Calculated properties

## rhombohedral AlBAs2 [R3m, No. 160], -3% uniaxial strain along [1-100]
PBEsol on HSE06 bands+SOC results
electron mobility averaged over all directions at room temperature: 655.6 cm² V⁻¹ s⁻¹
average electron mobility perpendicular to the stress at room temperature: 731.1 cm² V⁻¹ s⁻¹

## hexagonal HfZrZn [P6_3/mmc, No. 194]
DFT-HSE06 results
enthalpy of formation: 0.0 eV/atom

## tetragonal LaCoAs [I4_1md, No. 109]
DFT-HSE06 results
cell volume per atom: 22 Å^3/atom

## MnPt7 [Fm-3m]
DFT-PBEsol results
remark: not the ground state
polycrystalline shear modulus in the Voigt-Reuss-Hill approximation: 87.74 GPa
isotropic Young's modulus in the Voigt–Reuss–Hill (VRH) scheme: 237.1 GPa
second-order elastic constant C11: 351.9 GPa
second-order elastic constant C12: 221.8 GPa
second-order elastic constant C44: 107.2 GPa
Poisson's ratio (Voigt–Reuss–Hill average): 0.351

## orthorhombic CuAgGa4As2Te4 [C222, No. 21]
DFT-HSE06 results
mean Ag–neighbor distance (4 nearest neighbors): 2.733 Å

## tetragonal NaHgBiS4 [I-4, No. 82]
DFT-r2SCAN results
effective mass of electrons: 0.49 m₀

## tetragonal BaSr3Cl4I4 [I4mm, No. 107]
r²SCAN+SOC results
cell volume per atom: 37 Å^3/atom

## orthorhombic TiHfWC3 [Imm2, No. 44]
PET-OMAD-S (machine-learned potential) results
cell volume per atom: 11 Å^3/atom

## orthorhombic GeSi4C [Imm2, No. 44], on the lattice of SnSi4C
LDA+SOC results
electronic DOS in a window of about ±0.2 eV centered on the Fermi energy: 0.051 states/eV per atom

## cubic TiNbMoCu [F-43m, No. 216], +1% biaxial strain in the (001) plane
DFT-r2SCAN results
electronic DOS in a window of about ±0.2 eV centered on the Fermi energy: 0.947 states/eV per atom
Fermi velocity averaged over the Fermi surface: 3.441 10⁵ m/s
energy difference ΔE with respect to the unstrained lattice: 1.537 meV atom⁻¹
average in-plane normal stress (+ tensile, − compressive): 1.797 GPa

## Al3BAs3Sb [P3m1]
DFT-r2SCAN results
cell volume per atom: 22 Å^3/atom

## Ir2SnPb3 [Pn-3m], +4.5% shear strain between [001] and [110]
DFT-HSE06 results
remark: doubtful
energy difference ΔE with respect to the unstrained lattice: 1.775 meV atom⁻¹

## trigonal Mo2W7 [P-3m1, No. 164]
MACE-MPA-0 (machine-learned potential) results
lowest optical phonon frequency at Γ (imaginary shown as negative): 108.7 cm⁻¹

## Ba4PbO5 [I4]
DFT-PBEsol results
bulk modulus K: 71 GPa

## tetragonal Fe3GaAl2 [P4/mmm, No. 123], -3.6% biaxial strain in the (001) plane
AM05 results
electronic DOS in a window of about ±0.2 eV centered on the Fermi energy: 1.109 states/eV per atom
degree of spin polarisation around E_F: -70.88 %
largest single-site spin moment (m_max): 0.781 Bohr magnetons
energy difference ΔE with respect to the unstrained lattice: 21.84 meV atom⁻¹
average in-plane normal stress (+ tensile, − compressive): -10.56 GPa

## W3TiN4 [Pm]
DFT-r2SCAN results
enthalpy of formation: -0.5 eV/atom